Computed values

According to r2SCAN meta-GGA, CaPdCl4 (space group I4/mcm, #140) has a formation energy from the elements of -1.65 eV/atom.
At the r2SCAN-L level, TiNiAgAl (space group F-43m, #216) shows a formation energy from the elements of -0.15 eV/atom.